Within PBE0-D3(BJ), the gas-phase reaction SnH3Me → SnH2 + CH4 (remark: not checked against measurements) is found to have a heat of reaction at 298 K (ΔH, negative if exothermic) of 59.3 kJ/mol and a ΔS of reaction at T = 298 K and p = 1 bar of 132 J/(mol K). Within scalar-relativistic r2SCAN, an isolated neutral Se–Ru atom pair (lowest electronic state found, spin-unrestricted) is found to have a total spin squared ⟨S²⟩ at an interatomic distance of 0.3 Å of 3.01, a total spin squared ⟨S²⟩ at an interatomic distance of 0.35 Å of 0.00, a total spin squared ⟨S²⟩ at an interatomic distance of 0.4 Å of 0.00, a total spin squared ⟨S²⟩ at an interatomic distance of 0.45 Å of 0.00, a total spin squared ⟨S²⟩ at an interatomic distance of 0.5 Å of 2.01 and a total spin squared ⟨S²⟩ at an interatomic distance of 0.6 Å of 2.01. A defect pair of a missing gallium atom and silicon replacing gallium in GaN (charge -2, atom: N with 3 Ga at 1.84 to 1.85 Å, 2.1 Å from the defect) was studied in HSE06 ΔSCF on r2SCAN geometries (remark: such values missed their lab check), where its ΔBE(N 1s) vs. defect-free bulk equals -2.27 eV. Si(CH3)2(N(CH3)2)* on Mo(110) was studied in optB88-vdW//rev-vdW-DF2 (remark: the same calculation in rev-vdW-DF2 missed its lab check), where its E_f (vs. CH4(g), NH3(g), SiH4(g), H2(g)) equals -0.09 eV. Within DFT-LDA, polar orthorhombic (Pca21) Hf0.5Zr0.5O2 with Al on 6.25% of the cation sites, Ge on 3.12% of the cation sites and compensating vacancies on 1.56% of the O sites (stress-free, one quasi-random Zr15Hf14Al2GeO63 cell, lowest unconstrained path found for polarization reversal in 32 formula units) (remark: not checked against measurements) is found to have a polarisation switching barrier of 24.0 meV per formula unit. an isolated pair of neutral Si and Co atoms (lowest electronic state found, relative to the separate atoms) was studied in scalar-relativistic MP2 (remark: not checked against measurements; less sure, as one determinant describes the pair poorly), where its interaction potential at an internuclear distance of 1.8 Å equals -0.677 eV and its interaction potential at an internuclear distance of 2 Å equals -1.508 eV. an interstitial O2 molecule in amorphous In-Ga-Zn oxide (In:Ga:Zn = 2:1:1) (at a site beside a void where it rests at charge 0 as a triplet O2 molecule, with O bonded to In at 2.54 Å, In at 2.57 Å, and O bonded to no metal) was studied in hybrid DFT (HSE06) (remark: a learned potential made the glass; not checked against measurements, and a related check on crystals missed; one site in one model; includes a lasting rearrangement of the glass), where its trap depth Ec − Et (0/2−) equals 0.83 eV and its trap depth Ec − Et (1−/2−) equals 0.72 eV. An N atom (in C9H17N2Zr; bonded to 2 C and Zr; accepting an H bond from O; one of 2 alike) of the adsorbed product of the step O-H* + ZrCp(NMe2)3 → O-Zr(C5H5)(NMe2)2* + HNMe2 on hexagonal La2O3(0001) hydroxylated to 10.0 OH groups/nm² (coverage 0.83 per nm²) was studied in PBEsol ΔSCF on r2SCAN+rVV10 geometries (remark: its lab check passed, but had no case like this; one of several forms of this termination; the surface is metastable, as it has a lower form; the product may have lower forms; a little less sure, as it converged slowly), where its N 1s XPS binding energy referred to the vacuum level of the surface before adsorption and calibrated to a single measured peak equals 401.25 eV.